According to HSE06 on r²SCAN geometries, a Zn atom (bonded to 4 O; to 3 O without the defect; 2.74 Å from the defect) at interstitial H (charge +1; as a hydroxyl; nearest metals In at 2.6 Å, In at 2.7 Å, In at 2.7 Å, Zn at 2.7 Å and Zn at 3.6 Å) in amorphous InGaZnO4 of low density (5.24 g/cm³) (remark: such values missed their lab check; a learned potential made the glass) has a ⁶⁷Zn quadrupole coupling constant (C_Q) of 42.8 MHz.